First-principles data

r2SCAN + SOC gives B2 ScRu (Pm-3m) (remark: not checked against measurements) a ρλ at constant λ of 6.62 ×10⁻¹⁶ Ω m².
r2SCAN+rVV10 predicts that tetragonal (P42/nmc) HfO2 with Ba on 3.12% of the cation sites and compensating vacancies on 1.56% of the O sites (clamped to the polar phase's (111) plane at +1% biaxial strain, in its own lowest orientation, one quasi-random Hf31BaO63 cell) (remark: the tetragonal cell is distorted, and is tetragonal only on average) has a mean Born charge of barium of 2.78 e, a mean Born charge of hafnium of 5.23 e and a mean Born charge of oxygen of -2.62 e.
r2SCAN+rVV10 gives a free-standing (011) film of 12 cation layers cut from polar orthorhombic (Pca21) HfO2 (polar axis c, with 1 × (OH⁻ added on the positive face and H⁺ added on the negative face) per 37 Å² cell) (remark: not checked against measurements) a film-center polar displacement along the bulk polar direction divided by the bulk polar displacement of 104 %, an in-plane cation–anion polar displacement magnitude δ∥ at the film center of 0.205 angstrom and a mid-film polar displacement δz (cations relative to anions, z toward the positive face) of 0.219 angstrom.
transition-state theory on optB88-vdW//r2SCAN+rVV10 gives (1,3-cyclohexadiene)(p-cymene)ruthenium adsorbed on a full inhibitor layer of acetylacetone (enol) (bound by Hacac + NH2* → C5H7O2* + NH3; 3.4 per nm²), less one molecule per cell, on amorphous Si3N4 with 4.3 NH2 and 4.3 NH per nm² (1.16 nm² cell, gas at 10 Pa) (remark: not checked against measurements; crowded by its periodic images; one patch of a glass that a learned potential made; the slab has a lower form; with estimated vibrations) a log10 θ_mol,eq (fractional, non-reactive) at 250 °C of -4.7.
DFT (PBEsol) gives a perfect crystal of bcc Mo (0 K tensile loading normal to (112), laterally clamped and unsheared, slip excluded by the minimal cell, tension-positive convention) a σnn(ε = 18%) of 39.9 GPa, a σnn(ε = 21%) of 41.9 GPa, a σnn(ε = 24%) of 43.4 GPa, a σnn(ε = 27%) of 44.5 GPa, a σnn(ε = 30%) of 45.1 GPa and a σnn(ε = 33%) of 45.5 GPa.
r2SCAN+rVV10 predicts that polar orthorhombic (Pca21) ZrO2 with Ti on 6.25% of the cation sites (ε = -1% (biaxial), (001) film, Zr30Ti2O64 SQS supercell, uniform P reversal, spacer and polar layers trading places) (remark: this method missed its lab check; real films switch at far lower fields) has a forward intrinsic coercive field (maximum-slope estimate from the switching path) of 10.6 MV/cm and an ideal coercive field from the steepest point of the switching energy profile, backward of 10.4 MV/cm.
rev-vdW-DF2 on r2SCAN+rVV10 geometries gives one Cd atom on a free-standing h-BN sheet, one layer thick, with a 21.8° grain boundary built from 5-7 dislocation cores with B-B bonds (remark: the same calculation in r2SCAN+rVV10 missed its lab check) an E_sheet + E_free atom − E_sheet+atom at the most stable site of 0.16 eV, a saddle-point energy for passing through, measured from the free-atom limit of 7.36 eV, a lowest-energy-site energy with respect to an adatom on the pristine monolayer of -0.03 eV and an ETS for penetration vs. adatom on the pristine sheet of 7.49 eV.
LAK on r2SCAN geometries gives an In atom (bonded to 5 O and 1 H; to 5 O without the defect; 2.13 Å from the defect) at interstitial H (charge -1; as H on metal; nearest metals Ga at 1.7 Å, In at 2.1 Å, In at 2.4 Å, Zn at 2.8 Å and In at 3.0 Å) in amorphous In-Ga-Zn-O (In:Ga:Zn = 1:2:1) (remark: such values missed their lab check, which had only other elements; a learned potential made the glass; usually not the lowest form at this charge; includes a lasting rearrangement of the glass; the sign means little, as η is near 1) a ¹¹⁵In nuclear quadrupole coupling constant (C_Q) of -217 MHz.
a mean-field microkinetic model on RPBE//rev-vdW-DF2 (worse than guessing on published processes) predicts that thermal ALD of TiSi2 on Si-terminated C54-TiSi2(111) from Ti(CH3)Cl3, then SiH3N(CH3)2 (doses: 10 Pa for 2 s then 100 Pa for 10 s, with 5 s purges) (remark: this model missed its lab check; the model has no sink for the precursor's carbon, so any that stays limits growth; saturation is unsure, as dense layers rebuild the surface; no growth of TiSi2, with solid SiC favoured; that may be false, as this functional puts deposition too far uphill) has a net GPC (Si, 100 °C) of 0.00 atoms/nm² and a net GPC (Ti, 100 °C) of 0.00 atoms/nm².
LAK gives LuB2C (Pbam) (r2SCAN structure, axes c < a < b) a product of bulk resistivity and electron mean free path for current along a, with constant mean free path of 20.5 ×10⁻¹⁶ Ω m², a ρ₀λ product along b (constant mean free path approximation) of 28.2 ×10⁻¹⁶ Ω m², a resistivity–mean free path product for transport along c, constant-λ approximation of 12.9 ×10⁻¹⁶ Ω m² and a resistivity-mean free path product ρλ in the constant-λ approximation (from the orientationally averaged conductivity) of 18.6 ×10⁻¹⁶ Ω m².
HSE06 (relaxed in HSE06) predicts that O-vacancy defect in an a-Ga-Zn-O film composition of Ga:Zn = 1:5 (atomic) (sample #2, 150 atoms) (remark: a learned potential made the glass; not checked against measurements) has a migration energy for long-range transport measured from the global-minimum site, charge state +2 of 1.71 eV.
HSE06-D3(BJ)//r2SCAN+rVV10 gives the reaction Ga(CH3)3(g) + H* → Ga(CH3)2* + CH4(g) (exchange with a surface group; the molecule's C atom bonds to the surface group's H atom, and the rest of the molecule stays on the surface) at a surface N adatom on AlN(0001) 2×2 (N adatoms, H-covered) (periodic surface cell, 1.00 nm²) (remark: not checked against measurements) an E_ads before reaction (negative = bound) of -1.20 eV, an energy change on going from the separated reactants to the separated products of -1.04 eV, an energy change from separated reactants to products still adsorbed on the surface of -1.34 eV and a product desorption energy of 0.29 eV.
PBE0-D3(BJ)/SMD//B3LYP-D4 with no outer waters and a literature proton hydration energy predicts that the aqueous half-reaction [MoO2F(OH)(H2O)2] + e⁻ ⇌ [MoOF(OH)3]⁻ + H2O (remark: the same calculation in ωB97M-V/SMD missed its lab check; the method's mean absolute error on like measurements is 0.38 V) has a standard reduction potential E° versus the standard hydrogen electrode of 0.04 V.
r2SCAN+rVV10 predicts that the etch reaction NiCl2(s) + 2 SMe2(g) → NiCl2(SMe2)2(g) of NiCl2(s) (R-3m) (remark: another spin state is close in energy) has an overall reaction energy, normalised to the number of atoms removed of 0.22 eV.
ωB97X-D3(BJ) gives gaseous OsI2⁻ (quartet, anion of: osmium diiodide) a Hirshfeld charge of the osmium atom of -0.26 e, a Hirshfeld charge on each I atom of -0.37 e, a Hirshfeld ρs(Os) of 2.67 and a spin population (Hirshfeld) of each iodine atom of 0.16.
r2SCAN+rVV10 gives HfO2 in the tetragonal P42/nmc structure with Gd replacing 12.5% of the cations, charge-balanced by vacancies on 3.12% of the O sites (on a (001) polar-phase template at +2% epitaxial strain, in its own energetically favored orientation, one Hf28Gd4O62 quasirandom configuration) (remark: this method missed its lab check; the tetragonal cell is distorted, and is tetragonal only on average) a mean static dielectric constant at fixed strain of 23.7, a static permittivity normal to the film at fixed strain, with its fourfold axis in the film's plane of 26.1, a minimum principal static dielectric constant (clamped, constant strain) of 18.6, a middle principal static relative permittivity at fixed strain of 24.9 and a highest principal static relative permittivity at constant strain of 27.6.
r2SCAN with HSE06 band edges predicts that an interstitial nickel atom in wurtzite BeO (P6_3mc) (remark: a lower state may be missing; such peaks were too low in GaN) has a luminescence peak if a centre of charge 0 captures a hole radiatively of 3.26 eV.
transition-state theory on ωB97M-V//PBE0-D3(BJ) predicts that the gas-phase reaction ZnI2 + HF → ZnFI + HI (remark: not checked against measurements; the saddle lies below the separated products; the barrier from the reactants' complex may be much higher) has a log10 of the pseudo-first-order rate constant in s⁻¹ at 100 Pa of co-reactant and 200 °C of -2.6, a log10 of the pseudo-first-order rate constant in s⁻¹ at 100 Pa of co-reactant and 300 °C of -1.4 and a log10 of the pseudo-first-order rate constant in s⁻¹ at 100 Pa of co-reactant and 400 °C of -0.5.
ωB97M-V/SMD//B3LYP-D4 predicts that aqueous-phase acidic hydrolysis of the silicon–nitrogen bond by H3O⁺ in silicon nitride modeled as the Si(OH)3-NH2 cluster (no further explicit waters, etchant at 1 mol/L, associative path) (remark: this method missed its lab check; with so few waters the separated reactants lie too high, so the etchant seems too reactive) has an Eel(reactant complex) − Eel(separated reactants) of -106.0 kJ/mol, a ΔE_elec of TS1 (Si-O formation) vs. separated reactants of -103.7 kJ/mol, an electronic energy ΔE of the addition intermediate referenced to the free reactants of -118.0 kJ/mol, a ΔE(TS2, Si–N cleavage + H transfer) vs. separated reactants of -32.9 kJ/mol and a ΔEel(separated reactants → product complex) of -173.3 kJ/mol.
PBEsol ΔSCF on r2SCAN+rVV10 geometries predicts that an O atom (in Cl3GaHHfO2; bonded to Ga and Hf) of the adsorbed product of the step Ga-O-H* + HfCl4 → Ga-O-HfCl3* + HCl (earlier: GaMe3 binds at O-H and loses Me as CH4, then H2O replaces the grafted group's Me with OH, releasing CH4 (twice)) on (101)-oriented α-cristobalite SiO2 with a single-silanol surface concentration of 4.9 × 10¹⁴ cm⁻² (surface concentration Γ = 0.61 nm⁻²) (remark: its lab check passed, but had no case like this; the product may have lower forms) has an O 1s core-electron binding energy (CEBE) from the adsorbate-free substrate's vacuum level on a scale anchored to one measured line of 536.62 eV and a XPS chemical shift of O 1s from the substrate component of -1.33 eV.
RPBE//rev-vdW-DF2 gives the reaction SiH* → H* + Si* on Mo/Si-terminated tetragonal MoSi2(110) (remark: not checked against measurements) a reaction energy E_rxn, non-interacting separate adsorbates of 0.06 eV.
B2GP-PLYP-D3(BJ)//ωB97X-D3(BJ) gives gaseous WO (name: tungsten monoxide) (remark: not checked against measurements; includes a large, rough spin-orbit shift; spin-contaminated) an anion VDE of 0.93 eV.
r2SCAN+rVV10 predicts that the etch step *Ti + *OH + HBr(g) → *Ti-Br + H2O(g) (HBr turning OH into H2O; once the site has reacted with 1 HBr) on clean TiO2 anatase (101) (supercell cross-section 1.16 nm²) has a zero-point energy correction to the barrier relative to the adsorbed reactant of -0.02 eV, a zero-point energy difference, transition state minus isolated reactants of 0.00 eV, a ΔZPE_ads (before reaction) of 0.02 eV and a ZPE(separated products) − ZPE(separated reactants) of 0.07 eV.
r2SCAN+rVV10 predicts that one Re atom on free-standing graphene with a four-atom hole (one C and its three neighbours) (where it lands, in a periodic sheet of 68 atoms) has a work function on the adatom side of the sheet of 4.56 eV.